Simulation summary

Task: estimate the HSE06 hybrid DFT result for Na4OBrI in I4mm.
Answer: volume 23.4 Å³/atom

Task: estimate the r2SCAN meta-GGA result for In3PSb2 in Pmm2.
Answer: volume 31.8 Å³/atom

Q: What does HSE06 hybrid DFT give for Pb2MgSSe2 in Imm2 (+1.5% uniaxial strain along [100], other dimensions held)?
A: The calculated band gap is 1.12 eV.

Q: What does DFT (PBEsol) give for Sr2CoRuFe2Si4 in C222?
A: The density of states within about 0.2 eV of the Fermi level is 0.641 states/eV per atom, the shear modulus (Hill average) is 66.55 GPa, the Young's modulus (Hill average) is 158.5 GPa, the Poisson's ratio (Hill average) is 0.191, the longitudinal speed of sound in a polycrystal is 5.568 km/s and the transverse speed of sound in a polycrystal is 3.443 km/s.

Q: What does PET-MAD-S 1.6+D3(BJ) (machine-learned potential) give for CaAlBiO in P63mc?
A: The shear modulus (Hill average) is 33.37 GPa, the Young's modulus (Hill average) is 83.61 GPa, the elastic constant C11 is 111.3 GPa, the elastic constant C12 is 40.01 GPa, the elastic constant C13 is 30.05 GPa and the elastic constant C33 is 89.30 GPa.

Q: What does PET-OMat-S (machine-learned potential) give for rhombohedral HfBaP$_2$ in R$\bar{3}$m?
A: The volume is 24.7 Å³/atom.

Q: What does DFT-LDA give for hexagonal SnPtMg$_2$ in P6$_3$/mmc?
A: The formation energy is -0.60 eV/atom.

Q: What does DFT (PBEsol) give for W4Si7Ge in Imm2?
A: The volume is 13.6 Å³/atom.

Task: estimate the r2SCAN meta-GGA result for tetragonal CdK$_2$SiO$_4$ in I$\bar{4}$.
Answer: density 3.725 g/cm³, mean distance to the nearest neighbour 1.986 Å, lattice constant a 5.816 Å, lattice constant c 7.452 Å and mean distance from the Si site to its 4 nearest neighbours 1.643 Å

Q: What does LDA+SOC give for KAgGeCl6 in F-43m?
A: The mean electron effective mass is 0.48 m_e.

Q: What does r2SCAN meta-GGA give for trigonal Al$_2$Ni$_2$Ge in P$\bar{3}$m1?
A: The lowest optical phonon at the zone centre (negative if imaginary) is 135.4 cm⁻¹.

Task: estimate the WC result for orthorhombic MoTi$_3$ in Cmcm.
Answer: density of states within about 0.2 eV of the Fermi level 1.422 states/eV per atom

Q: What does WC give for orthorhombic Ni$_3$S in Cmcm (+1.5% biaxial strain parallel to (001))?
A: The calculated band gap is 0.00 eV.

Q: What does DFT (PBEsol) give for β-MoGe2 in I4/mmm (+4.5% shear strain between [001] and [100]) (remark: without LO-TO splitting)?
A: The highest zone-center phonon frequency is 266 cm-1.

Task: estimate the MS-PBEl result for SrAg2Al3 in P6/mmm.
Answer: density of states within about 0.4 eV of the Fermi level 0.288 states/eV per atom

Task: estimate the HSE06 hybrid DFT result for tetragonal Ga$_2$CdZnZr$_8$ in P422.
Answer: bulk modulus 105 GPa

Task: estimate the DFT (PBEsol) result for B4AlSb3As2 in Imm2 (+0.75% uniaxial strain along [001]).
Answer: calculated band gap 0.00 eV

Q: What does DD-r2SCANH+SOC give for orthorhombic SnK$_2$BrI$_3$ in Immm?
A: The calculated band gap is 1.37 eV.

Task: estimate the DFT (PBEsol) result for GaAl2N3 in P4/nmm.
Answer: volume 8.7 Å³/atom

Task: estimate the PET-OMat-S (machine-learned potential) result for tetragonal LiNa$_2$SbS$_4$ in P$\bar{4}$2m (remark: without LO-TO splitting).
Answer: highest zone-center phonon frequency 397 cm-1

Q: What does GW (G₀W₀@r2SCAN) give for SnSi3 in P-4m2 (-1.5% uniaxial strain along [100])?
A: The calculated band gap is 0.60 eV.

Task: estimate the WC result for monoclinic La$_2$SrBaF$_{10}$ in C2 (remark: doubtful: it includes the strain energy of another functional's geometry).
Answer: formation energy -4.00 eV/atom

Q: What does DFT (PBEsol) give for rhombohedral Zn$_3$Mg$_2$S$_4$Te in R3m?
A: The volume is 22.2 Å³/atom.

Task: estimate the SevenNet-0 (machine-learned potential) result for rhombohedral Mg$_2$Hg$_3$Se$_5$ in R3m (remark: without LO-TO splitting).
Answer: highest zone-center phonon frequency 271 cm-1